anatase TiO₂(001) without adsorbates, etch step *TiCl + HCl(g) → *TiCl-Cl + H (on 1 O) (HCl splitting its H-Cl bond; once the site has reacted with 1 HCl), 1.28 nm² cell by r2SCAN+rVV10 (remark: the surface is metastable, as it has a lower form) => ZPE correction to the adsorption energy before reaction 0.01 eV
hydroxylated monoclinic HfO2(-111), with 2.3 terminal OH, 2.3 bridging OH and 2.3 H2O per nm², one impact of a neutral 50 eV Ar atom, incident along the normal, on a line that passes 1.16 Å from H 0.2 Å above the top and 1.18 Å from O 0.3 Å below the top, slab at 0 K, at the moment of the greatest force on the projectile by r2SCAN+rVV10 on r2SCAN geometries (remark: not checked against measurements; one trajectory, not a mean) => potential energy with respect to the substrate at rest and the projectile at infinite separation 27.86 eV
(0001)-oriented β-Si₃N₄ with 6.0 NH₂ and 6.0 NH surface species per nm², band of the bend of NH bonded to two Si (mixed with the wag of NH2 bonded to Si; torsion of NH2 bonded to Si; the lower in wavenumber of 2 such; one mode per cell) at the reacting site after the step Mo(CO)6 → Mo(CO)5* + CO, 1.5 nm² cell by rev-vdW-DF2 (remark: such values missed their lab check in r2SCAN+rVV10; the product may have lower forms; less sure, as it couples to atoms that were held) => harmonic vibrational frequency 711 cm^-1
silicon ingress at the (111) face of platinum, 2.1 Si atoms/nm², from its most stable site on the surface to that up to 2.15 Å deep by RPBE + harmonic transition-state theory on rescaled rev-vdW-DF2 geometries and vibrations (remark: not checked against measurements; a lower route may have been missed; the saddle leads to a state with a displaced host atom) => rate constant at 200 °C expressed as log₁₀(k/s⁻¹) 5.9, rate constant at 300 °C expressed as log₁₀(k/s⁻¹) 7.1, rate constant at 400 °C expressed as log₁₀(k/s⁻¹) 7.9